## ScTiV₂B₆ (Amm2)
r2SCAN meta-GGA results
theoretical bandgap energy: 0.0 eV